Calculated properties

Formula, Symmetry, Case, Functional, Remark, Result
pristine platinum (111) substrate, -, "O atom (bonded to O, and to 2 Pt of the surface) of intact adsorbed O2, adsorbate coverage of 0.94 per nm²", PBEsol ΔSCF on r²SCAN+rVV10 geometries, -, O 1s core-level binding energy relative to E_F (calibrated against one experimental peak) 531.65 eV
4H-SiC, P63mc, "Cl on C's site next to vanadium (V, which isn't a vacancy) on Si's site, in its lowest form at each charge", HSE, not checked against measurements, "ΔV_rel (q = +2, E_F = E_V) 13.5 Å3; relaxation volume for q = +2, E_F at the CBM 14.3 Å3; dE_f/dε_∥ ((001) biaxial strain, tension positive, charge state +2, E_F = E_VBM) -536 meV/%; strain coefficient of the formation energy for uniaxial stress along [100], tension positive, charge state q = +2, E_F = VBM -212 meV/%"